Computed values

r²SCAN+rVV10 run on amorphous Al2SiO5, reaction Al-O + H2 → Al-H + H-O of one molecule with one Al-O bond, at one 1.7 Å bond picked for a low transition state and for a low product, with the attacked Al bonded to 4 O, and the leaving O to 2 Al at an angle of 126° to the bond, in the product (remark: a learned potential made the glass; the attacked bond doesn't fully break) finished: q_Bader(attacked Al) = 2.48 e, Bader charge on the leaving O atom = -1.52 e, q_Bader(attacking H of the molecule) = -0.76 e, Bader charge on the transferred H atom = 0.67 e
r²SCAN+rVV10 run on LaAlO3 glass, reaction Al-O + HF → Al-F + H-O of one molecule with one Al-O bond, at one 1.78 Å bond picked for a low transition state, with the attacked Al bonded to 4 O, and the leaving O to 3 Al and 1 La at angles of 91°, 92° and 175° to the bond, before the molecule comes (remark: a learned potential made the glass) finished: q_Bader(attacked Al) = 2.47 e, Bader charge on the leaving O atom = -1.65 e